A Ga atom (with a share of the trapped electrons; neighbours O at 1.88, 1.89 and 1.92 Å; nearest metal In at 2.74 Å; 1.74 Å from the defect) at an O vacancy (charge 0; the missing O was bonded to 1 In, 1 Ga and 2 Zn; nearest metals In at 1.7 Å, Ga at 1.7 Å, Zn at 2.4 Å, Zn at 2.8 Å and In at 3.6 Å) in amorphous InGaZnO4 was studied in LAK on r2SCAN geometries (remark: such values missed their lab check; a learned potential made the glass), where its quadrupole coupling C_Q of ⁷¹Ga equals -21.9 MHz and its field-gradient asymmetry η equals 0.82.